| formula | system | theory | remark | molecular adsorption energy (negative if bound) [eV] |
|---|---|---|---|---|
| clean Ru(0001) surface | trichloro(cyclopentadienyl)hafnium adsorbed on a full inhibitor layer of acetylacetone (enol) (bound by Hacac → C5H7O2* + ½ H2; 2.5 per nm²), less one molecule per cell,, A = 1.57 nm² per cell | r²SCAN+rVV10 | not checked against measurements | -1.38 |
| pristine TiN(100) | bis(ethylcyclopentadienyl)ruthenium adsorbed on a full inhibitor layer of bis(dimethylamino)dimethylsilane (bound by SiMe2(NMe2)2 → SiC4H12N* + C2H6N*; 1.1 per nm²), A = 1.78 nm² per cell | rev-vdW-DF2//r²SCAN+rVV10 | not checked against measurements | -0.65 |
| amorphous Si3N4 with 4.3 NH2 and 4.3 NH per nm² | MoO2Cl2 adsorbed on a full inhibitor layer of benzenethiol (bound by PhSH + NH2* → C6H5S* + NH3; 3.4 per nm²), less one molecule per cell,, 1.16 nm² cell | r²SCAN+rVV10 | not checked against measurements; one patch of a glass that a learned potential made; the slab has a lower form | -1.03 |
| bare W(110) | Mo(CO)6 adsorbed on a full inhibitor layer of hexanethiol (bound by HexSH → C6H13S* + ½ H2; 6.1 per nm²), 1.48 nm² cell | r²SCAN+rVV10 | not checked against measurements | -0.28 |
| amorphous MoO3 with 4.1 OH per nm² (a model of molybdenum's native oxide) | tetrakis(dimethylamido)hafnium adsorbed on a full inhibitor layer of (dimethylamino)trimethylsilane (bound by SiMe3(NMe2) + H* → SiC3H9* + C2H7N; 2.7 per nm²), 1.46 nm² cell | HSE06-D3(BJ)//r²SCAN+rVV10 | not checked against measurements; one patch of a glass that a learned potential made | -0.88 |
| AlN(0001) with 3/4 ML NH2 and 1/4 ML NH3 on the top-layer Al atoms | tricarbonyl(trimethylenemethane)ruthenium adsorbed, A = 1.00 nm² per cell | rev-vdW-DF2//r²SCAN+rVV10 | not checked against measurements; the polar slab has an unscreened field | -0.44 |
| amorphous Al2O3 with 7.2 OH per nm² | tetrakis(dimethylamido)molybdenum adsorbed on a full inhibitor layer of aniline (bound by aniline + OH* → C6H6N* + H2O; 4.5 per nm²), less one molecule per cell,, 1.11 nm² cell | r²SCAN+rVV10 | not checked against measurements; one patch of a glass that a learned potential made; the slab has a lower form | -0.69 |
| amorphous SiO2 with 4.1 OH/nm² | (cyclopentadienyl)tris(dimethylamido)hafnium adsorbed on a full inhibitor layer of trimethoxy(propyl)silane (bound by Si(nPr)(OMe)3 + H* → SiC5H13O2* + CH4O; 2.8 per nm²), A = 1.45 nm² per cell | ωB97M-V//r²SCAN+rVV10 | not checked against measurements; one patch of a glass that a learned potential made; the slab has a lower form | -0.80 |
| bare Mo(110) | bis(ethylcyclopentadienyl)ruthenium adsorbed on a full inhibitor layer of aniline (bound by aniline → C6H6N* + ½ H2; 2.6 per nm²), 1.54 nm² cell | r²SCAN+rVV10 | not checked against measurements | -0.81 |
| clean Cu(111) surface | bis(cyclopentadienyl)cobalt adsorbed on a full inhibitor layer of acetylacetone (enol) (bound by Hacac → C5H7O2* + ½ H2; 2.7 per nm²), A = 1.48 nm² per cell | optB88-vdW//r²SCAN+rVV10 | not checked against measurements; the inhibitors move aside, over an unknown barrier | -0.91 |
| bare C54-TiSi2(001) | tetrakis(dimethylamido)hafnium adsorbed on a full inhibitor layer of trimethoxy(propyl)silane (bound by Si(nPr)(OMe)3 → SiC5H13O2* + CH3O*; 1.3 per nm²), 1.57 nm² cell | rev-vdW-DF2//r²SCAN+rVV10 | not checked against measurements; the slab has a lower form | -0.67 |
| amorphous HfO2 with 6.7 OH/nm² | HfI4 adsorbed on a full inhibitor layer of trimethoxy(propyl)silane (bound by Si(nPr)(OMe)3 + H* → SiC5H13O2* + CH4O; 2.5 per nm²), A = 1.19 nm² per cell | HSE06-D3(BJ)//r²SCAN+rVV10 | not checked against measurements; one patch of a glass that a learned potential made | -0.78 |
| bare Co(0001) | HfCl4 adsorbed on a full inhibitor layer of butanethiol (bound by BuSH → C4H9S* + ½ H2; 6.1 per nm²), less one molecule per cell,, 1.47 nm² cell | optB88-vdW//r²SCAN+rVV10 | not checked against measurements | -0.59 |
| bare Si(100), with buckled dimers (p(2×2)) | SiCl4 adsorbed, 1.18 nm² cell | optB88-vdW//r²SCAN+rVV10 | not checked against measurements | -0.55 |